Computed values

Task: estimate the HSE06 result for the neutral V_{Pt} defect (next to 1 Nb and 11 Pt) in monoclinic NbPt₇ (C2/m) (32-atom cell, Pt-rich) (remark: doubtful: it includes the strain energy of another functional's geometry).
Answer: formation enthalpy 1.99 eV